| Formula | Symmetry | System | Theory | out-of-plane strain normal to (001) [%] |
|---|---|---|---|---|
| CaPd<sub>2</sub>As<sub>2</sub> | I4/mmm | +1% biaxial strain in the (001) plane | PBEsol | -1.115 |
| t-hafnia | - | -2% biaxial strain in the (001) plane | PBE | 0.954 |
| ReMoO<sub>6</sub> | P4/nmm | -4.5% biaxial strain in the (001) plane | r2SCAN | 15.71 |
| chalcopyrite AgInSe2 | I-42d | +2% biaxial strain in the (001) plane | PBEsol | -3.048 |
| BaCdPF | P4/nmm | +3% biaxial strain in the (001) plane | LDA | -3.540 |
| Sr<sub>2</sub>MnS<sub>4</sub> | I4/mmm | +3.6% biaxial strain in the (001) plane | PBEsol | -2.429 |
| WMo<sub>3</sub>O<sub>12</sub> | Pm | -2.4% biaxial strain in the (001) plane | rVV10 | 4.149 |
| In<sub>2</sub>GaPAs<sub>2</sub> | P-4m2 | +1% biaxial strain in the (001) plane | PBEsol | -1.039 |
| La<sub>2</sub>Sb | I4/mmm | +2% biaxial strain in the (001) plane | PBE | -1.306 |
| BaSrNbTiO<sub>6</sub> | P4mm | -2.4% biaxial strain in the (001) plane | PBEsol | 1.516 |
| CuAu-ordered Ga<sub>2</sub>PAs | - | -3% biaxial strain in the (001) plane | PBEsol | 2.625 |
| BaNiSnTe4 | I-4 | +0.75% biaxial strain in the (001) plane | PBE | -0.605 |
| dicobalt boride | I4/mcm | +1% biaxial strain in the (001) plane | LDA | -1.054 |
| Ni<sub>3</sub>Al<sub>5</sub> | P4/mmm | +2% biaxial strain in the (001) plane | PBEsol | -3.344 |
| L10 PtPd | P4/mmm | +1.5% biaxial strain in the (001) plane | PBE | -2.075 |
| BeFeNi2 | P4/mmm | +0.75% biaxial strain in the (001) plane | PBE | -0.822 |